DFT results

Task: estimate the r2SCAN+rVV10 result for the band of the symmetric In-C stretch of CH3 bonded to In (one mode per cell) at the reacting site after the step InMe3 → InMe2* + Me* on Ru(0001), with a quarter layer of O in hcp hollows (2×2) (1.0 nm² cell) (remark: such values missed their lab check in r2SCAN+rVV10; the product may have lower forms).
Answer: harmonic wavenumber 478 cm⁻¹ and harmonic frequency of the deuterated isotopologue (D replacing H) 436 cm⁻¹

Task: estimate the rev-vdW-DF2 result for the band of the Si-O stretch of OH bonded to Si (mixed with the bend of OH bonded to Si; motion of the slab's own bonds; the lower in wavenumber of 2 such; 2 modes per cell) at the reacting site before the step B-O-H* + Hf(NMe2)4 → B-O-Hf(NMe2)3* + HNMe2 (earlier: BCl3 binds at O-H and loses Cl as HCl, then H2O replaces the grafted group's Cl with OH, releasing HCl (twice)) on α-cristobalite SiO2(101) slab bearing 4.9 single silanols (≡Si-OH) per square nanometer of surface (cell covering 1.6 square nanometres) (remark: such values missed their lab check in r2SCAN+rVV10).
Answer: intensity-weighted band centre (harmonic) 922 cm⁻¹

Q: What does r2SCAN meta-GGA give for an Ag_Zn-Li_i pair in B4 ZnO (charge +1, Cs symmetry, local vibrational mode: the 2nd highest of 5) (remark: its lab check passed, but had no case like this; may lie within the host's longitudinal optical band)?
A: The harmonic wavenumber is 598 cm⁻¹ and the harmonic frequency with ⁶Li replacing ⁷Li at the defect's Li site is 607 cm⁻¹.

Q: What does r2SCAN meta-GGA give for a Fe_Ga-Li_Ga pair in wurtzite GaN (P6_3mc) (charge -2, Cs symmetry, local vibrational mode: the 4th highest of 9, in a phonon gap) (remark: its lab check passed, but had no case like this)?
A: The harmonic wavenumber is 510 cm⁻¹ and the mode wavenumber in the harmonic approximation (one N 2.02 Å from the defect's Li labelled as ¹⁵N rather than ¹⁴N) is 506 cm⁻¹.

Task: estimate the RPBE at r2SCAN's lattice result for a P_In-H_i pair in zinc-blende InP (F-43m) (charge +1, C3v symmetry, local vibrational mode: the 2nd highest of 9 found about its light atoms, a bend or wag of H across its bond to P, 2-fold degenerate) (remark: further local modes may be missing).
Answer: harmonic mode frequency ω (64-site supercell, Brillouin zone sampled at one point) 709 cm⁻¹

Q: What does HSE06 hybrid DFT give for C on Ge's site next to Sn on Ge's site in diamond-cubic Ge (Fd-3m) (at the measured lattice, charge 0, C3v symmetry, local vibrational mode: the 2nd highest of 2)?
A: The harmonic mode frequency ω (64-site supercell, Brillouin zone sampled at one point) is 510 cm⁻¹.

Q: What does GGA-PBEsol give for the band of the antisymmetric Mo-Cl stretch of Cl bonded to Ir and Mo (one mode per cell) at the reacting site after the step MoOCl4 → MoOCl3* + Cl* on uncovered (111) face of iridium (cell covering 1.0 square nanometres) (remark: such values missed their lab check in r2SCAN+rVV10; the product may have lower forms)?
A: The harmonic wavenumber is 315 cm⁻¹.

Q: What does rev-vdW-DF2 give for the band of the symmetric N-C stretch of CH3 bonded to N (3 modes per cell) at the reacting site after the step O-H* + Hf(NMe2)4 → O-Hf(NMe2)3* + HNMe2 on β-Si3N4(0001) with 6.0 OH and 6.0 NH per nm² (1.5 nm² cell) (remark: such values missed their lab check in r2SCAN+rVV10; the product may have lower forms)?
A: The intensity-weighted band centre (harmonic) is 932 cm⁻¹.